Simulation summary

Zr2O (P42/mnm), (001) surface, 4.9 Å film
functional: r2SCAN meta-GGA
density of states within about 0.2 eV of the Fermi level: 0.664 states/eV per atom

TaNb2C3 (C2/m), P substituting for C (site 1 of 2), 1 in 18
functional: r2SCAN meta-GGA
lattice constant a: 5.523 Å
lattice constant b: 9.578 Å
lattice constant c: 5.530 Å
mean distance from the doped site to its 6 nearest neighbours: 2.425 Å
change in volume per atom: 2.642 %

Ba2AuCu (No. 38)
functional: HSE03
density of states within about 0.2 eV of the Fermi level: 0.656 states/eV per atom
mean Fermi velocity: 4.627 10⁵ m/s

Y2Sc5N7 (1 0 0) (No. 12), thickness t = 10.2 Å
functional: DFT (PBEsol)
electron affinity: 2.48 eV

Sc3RuCo2Sn3 (No. 189), As dopant on a Sn site, 1 in every 9 substituted
functional: r2SCAN meta-GGA
density of states within about 0.4 eV of the Fermi level: 0.568 states/eV per atom
spin polarisation near the Fermi level: -25.91 %
net spin moment of the cell: 3.1 μB
largest spin moment on one atom: 1.358 μB

NbRhNi4 (No. 216), Ta dopant on a Nb site, 1 in every 4 substituted
functional: mBEEF
remark: doubtful: it includes the strain energy of another functional's geometry
substitution energy: -0.13 eV

Mo2Ru5Cu (Amm2)
functional: r2SCAN meta-GGA
lattice constant a: 4.312 Å
lattice constant b: 5.455 Å
lattice constant c: 9.352 Å
density: 11.49 g/cm³
mean distance to the nearest neighbour: 2.651 Å
mean distance from Mo to its 12 nearest neighbours: 2.694 Å

GdCuOSe (P4/nmm), (100) surface, 7.8 Å film
functional: DFT (PBEsol)
mean distance to the nearest neighbour: 2.263 Å
distance between the film's outermost nuclei: 5.957 Å
shortest distance between two atoms: 2.117 Å